DFT results

compound	symmetry	system	measured	functional	remark	result
zinc-blende Si0.5Ge0.5	-	sheared by +1.5% between the [001] and [110] axes	Si0.5Ge0.5 (alloy, amorphous): optical gap 1.45 eV (film, hydrogenated a-Si,Ge:H, about 50 at.% Ge, glow discharge, Tauc plot)	HSE06	-	theoretical band gap 1.06 eV
TiTaSi2P2	P4mm	-	-	BEEF-vdW	-	volume per atom 14.9 Å³ per atom
GaSr3O	Pm-3m	-	-	optB88-vdW	-	formation energy from the elements -1.42 eV atom⁻¹
ordered MgSb0.5As1.5	C2	-	-	HSE12s	-	theoretical band gap 1.48 eV
Mg3LiTlO4	Cm	-	-	r2SCAN	-	average ε∞ 4.134; direction-averaged n(0) 2.033
KRb3Fr2H6	Cm	-	-	HSE06	-	theoretical band gap 3.30 eV
Mg2BaO3	Immm	-	-	HSE06	-	theoretical band gap 4.73 eV
HgSnS2	R-3m	-	-	HSE06	doubtful: it relaxed to a cell whose proportions differ from the given one's by over 8%	wavenumber of the lowest-lying optical phonon at the Brillouin zone centre (negative if imaginary) 11.91 cm-1
CuNiGe3O8	Cm	-1.5% biaxial strain in the (100) plane	-	HISS	-	theoretical band gap 4.73 eV
MgLiNaTe2	P3m1	-	-	PBEsol	-	bulk modulus 25 GPa
ordered Ba0.5Ca0.5N6	Pm	-	-	HSE06	-	volume per atom 14.9 Å³ per atom
AuRb2I	Fm-3m	-	-	SCAN+rVV10	doubtful	average electron effective mass 0.50 mₑ
Al2Ga3BN6	P3m1	-	-	GW (G0W0 from r²SCAN)	-	theoretical band gap 4.19 eV
CuIr3	Cmmm	+1.2% uniaxial strain along [100]	-	optB88-vdW	-	density of electronic states g(E) within roughly 0.2 eV on either side of the Fermi level 1.604 states/eV per atom; Fermi velocity averaged over the Fermi surface 3.042 10⁵ m/s; strain energy 1.934 meV atom⁻¹; tension-positive uniaxial stress 3.455 GPa
NaHSe	R-3m	-	-	PBEsol	-	C33 35.25 GPa; C44 12.29 GPa; νH 0.320; longitudinal wave speed cL in a polycrystal 3.246 km/s; polycrystalline transverse sound velocity 1.669 km/s; Debye temperature ΘD from the average sound velocity 210.0 K
WNb3S8	R3m	-	-	HSE06+D3(BJ)	-	formation energy from the elements -1.20 eV atom⁻¹
Ni2PdPtSi2	P3m1	-	-	LDA	-	density of electronic states g(E) within roughly 0.2 eV on either side of the Fermi level 0.374 states/eV per atom
WTi	Fd-3m	-	-	r2SCAN	-	wavenumber of the lowest-lying optical phonon at the Brillouin zone centre (negative if imaginary) 146.0 cm-1
GaPdAl	P-6m2	-	-	PET-OMat-S (machine-learned potential)	without LO-TO splitting	maximum zone-center phonon frequency (no LO-TO splitting) 212 cm-1
PbSnAcKSe4	I-4m2	-	-	r2SCAN	-	volume per atom 30.7 Å³ per atom
chalcopyrite ZnSiP2	I-42d	+1.5% biaxial strain in the (001) plane, other dimensions held	unstrained ZnSiP2 (I-42d): smallest direct gap 2.96 eV (300 K, electroreflectance)	HSE06	-	theoretical lowest direct band-gap energy E_dir 1.971 eV
IrNaAg2H6	Fm-3m	-	-	PBEsol	-	formation energy from the elements 0.05 eV atom⁻¹
BiAl2AsTe4	P2/m	-	-	PET-OMAD-S (machine-learned potential)	without LO-TO splitting	maximum zone-center phonon frequency (no LO-TO splitting) 236 cm-1
cristobalite-type PNO	I2_12_12_1	ε_biax = +2% in the (010) plane, all other strains zero	-	r2SCAN	-	wavenumber of the lowest-lying optical phonon at the Brillouin zone centre (negative if imaginary) 212.4 cm-1